Simulation summary

r2SCAN with spin–orbit coupling predicts that free holes in MgC₂S₂O₆F₆ (space group R3̄) (remark: The holes are so heavy that they may hop rather than move in bands, which the calculation assumes) has a thermopower at 900 K for a doping level of 1e+18 cm⁻³ of 885 μV/K, a thermopower at 900 K for a doping level of 1e+19 cm⁻³ of 686 μV/K, a thermopower at 900 K for a doping level of 1e+20 cm⁻³ of 488 μV/K and a thermopower at 900 K for a doping level of 1e+21 cm⁻³ of 286 μV/K.
r2SCAN+rVV10 and r2SCAN gives Al₂Se₂S (space group Imm2) (remark: signs depend on the cell's orientation) a piezoelectric charge constant (d15) of 4.9 pC/N, a piezoelectric charge constant (d24) of 10.4 pC/N, a piezoelectric charge constant (d31) of 0.6 pC/N, a piezoelectric charge constant (d32) of 1.2 pC/N and a piezoelectric charge constant (d33) of -0.8 pC/N.
r2SCAN+U gives MnGeTeO6 (space group P-31c) a u_rms of O along c at 298 K of 0.078 angstrom and a square root of the mean-square displacement (MSD) of O along an axis normal to c at 298 K of 0.072 angstrom.
DFT-r2SCAN gives double perovskite Ca₂AlTaO₆ (temp. 600 K) a lattice thermal conductivity along the a axis within a single 100 nm grain of 3.1 W/mK, a grain-interior phonon thermal conductivity parallel to b at 100 nm grain size of 2.9 W/mK and an intragrain lattice thermal conductivity along c for a grain size of 100 nm of 3.0 W/mK.